Simulation summary

At the PBE level, HfTi2N3 [R32] shows a net magnetic moment of 0.19 μB/atom.